Calculated properties

When H$_2$Si$_2$O$_3$ (HSQ) [R$\bar{3}$m, no. 166] is calculated with r2SCAN+D4, the B$_0$ is 48 GPa.

When AlIr$_2$O$_6$ [C2/m, no. 12] is calculated with r2SCAN meta-GGA, the E$_f$ is -1.6 eV atom⁻¹.

We ran r2SCAN meta-GGA on Ba$_2$Zr$_6$N$_9$ [P$\bar{3}$1m, no. 162] and found that its average volume per atom is 15 A^3/atom.

When the Ba$_3$ZnO$_4$ (112) surface [P4/mmm, no. 123] is calculated with r2SCAN meta-GGA, the surface energy is 0.7 J/m^2.

We ran HSE06 hybrid DFT on Bi8In3IrTa3SbO28 [P1] and found that its E$_f$ is -1.7 eV atom⁻¹.

We ran RPBE on Pt4Cu3Au12 [R3] (slab: large) (remark: −0.81 eV on another face) and found that its S adsorption energy (RPBE) is -1.33 eV.

When PdPtIn$_2$ [P$\bar{3}$m1, no. 164] is calculated with r2SCAN meta-GGA, the average volume per atom is 20 A^3/atom.

We ran rev-vdW-DF2 on Ge$_3$As$_2$Te$_6$ [R$\bar{3}$m, no. 166] and found that its average volume per atom is 27 A^3/atom.

When ZnNb$_4$S$_8$ [P6$_3$mc, no. 186] is calculated with r2SCAN meta-GGA, the E$_f$ is -1.2 eV atom⁻¹.

When the Zn$_{15}$PtHf$_{16}$O$_{48}$ (211) surface [P1, no. 1] is calculated with r2SCAN meta-GGA, the surface energy is 1.4 J/m^2.

When a (0001)-oriented surface of Sr$_2$NF (strontium nitride fluoride) [R$\bar{3}$m, no. 166] is calculated with r2SCAN meta-GGA, the surface energy is 0.6 J/m^2.

When In$_3$AsSe$_3$ [R3m, no. 160] is calculated with a search for surface states (r2SCAN+rVV10) (remark: a learned potential puts a cut that couldn't be used 0.09 J/m² lower), the calculated total extent of surface states into the band gap is 1.04 eV, the calculated extent of occupied surface states into the band gap is 1.08 eV and the calculated band gap narrowing due to unoccupied surface states is 0.00 eV.